DFT results

FeMnPdNi [Pmmm] | MACE-MPA-0 (machine-learned potential) | polycrystalline shear modulus in the Voigt-Reuss-Hill approximation 73.05 GPa | E_Hill 188.6 GPa | maximum zone-centre vibrational frequency of the computational cell 247.8 1/cm | polycrystalline Poisson's ratio ν (Hill average) 0.291 | longitudinal wave speed c_L in a polycrystal 5.336 km/s | transverse elastic wave velocity in the polycrystal 2.897 km/s
CoPdNi2 [P2/m] | PET-OMat-S (machine-learned potential) | polycrystalline shear modulus in the Voigt-Reuss-Hill approximation 86.07 GPa | E_Hill 221.8 GPa | maximum zone-centre vibrational frequency of the computational cell 280.3 1/cm
Mn2Fe2CoNi [P4mm], 1 + 1 superlattice | PET-OMat-S (machine-learned potential) | polycrystalline shear modulus in the Voigt-Reuss-Hill approximation 61.30 GPa | E_Hill 152.9 GPa | polycrystalline Poisson's ratio ν (Hill average) 0.247 | longitudinal wave speed c_L in a polycrystal 4.764 km/s | transverse elastic wave velocity in the polycrystal 2.761 km/s | Debye temperature from elastic constants 402.2 K
CoIrNi2Cu4 [Pm], 1 + 1 superlattice | PET-OMat-S (machine-learned potential) | polycrystalline shear modulus in the Voigt-Reuss-Hill approximation 69.68 GPa | E_Hill 183.9 GPa | polycrystalline Poisson's ratio ν (Hill average) 0.320 | longitudinal wave speed c_L in a polycrystal 4.915 km/s | transverse elastic wave velocity in the polycrystal 2.530 km/s | Debye temperature from elastic constants 369.7 K
Mn3Fe3SnGe [P-6m2], superlattice with a 1 + 1 repeat | MACE-MPA-0 (machine-learned potential) | polycrystalline shear modulus in the Voigt-Reuss-Hill approximation 48.89 GPa | E_Hill 123.9 GPa | C11 168.4 GPa | C12 79.48 GPa | C13 34.56 GPa | C33 168.9 GPa
Hf4CN3 [C2/m] | PET-OMAD-S (machine-learned potential) | polycrystalline shear modulus in the Voigt-Reuss-Hill approximation 165.1 GPa | E_Hill 408.0 GPa | maximum zone-centre vibrational frequency of the computational cell 639.3 1/cm | polycrystalline Poisson's ratio ν (Hill average) 0.235 | longitudinal wave speed c_L in a polycrystal 5.887 km/s | transverse elastic wave velocity in the polycrystal 3.464 km/s
ZrTiTa2W2 [Pmna], superlattice with a 2 + 2 repeat | PET-OMAD-S (machine-learned potential) | polycrystalline shear modulus in the Voigt-Reuss-Hill approximation 62.72 GPa | E_Hill 169.0 GPa
ZrTaW [Imma] | PET-OMAD-S (machine-learned potential) | polycrystalline shear modulus in the Voigt-Reuss-Hill approximation 55.20 GPa | E_Hill 149.9 GPa | maximum zone-centre vibrational frequency of the computational cell 348.5 1/cm
Hg2Zn2Se2TeS [P3m1], superlattice with a 1 + 1 repeat | Stillinger-Weber (force field) | polycrystalline shear modulus in the Voigt-Reuss-Hill approximation 24.31 GPa | E_Hill 65.09 GPa | C11 102.1 GPa | C12 52.89 GPa | C13 48.09 GPa | C33 103.5 GPa
FeMnB2 [Pmc21] | SevenNet-0 (machine-learned potential) | polycrystalline shear modulus in the Voigt-Reuss-Hill approximation 88.40 GPa | E_Hill 236.3 GPa | maximum zone-centre vibrational frequency of the computational cell 724.2 1/cm
OsAsP [P21212], superlattice with a 2 + 2 repeat | PET-OMat-S (machine-learned potential) | polycrystalline shear modulus in the Voigt-Reuss-Hill approximation 114.8 GPa | E_Hill 285.4 GPa | polycrystalline Poisson's ratio ν (Hill average) 0.244 | longitudinal wave speed c_L in a polycrystal 5.787 km/s | transverse elastic wave velocity in the polycrystal 3.370 km/s | Debye temperature from elastic constants 439.7 K
CuAgAl2Se4 [Pc], superlattice with a 2 + 2 repeat | PET-MAD-S 1.6 (machine-learned potential) | polycrystalline shear modulus in the Voigt-Reuss-Hill approximation 22.14 GPa | E_Hill 59.16 GPa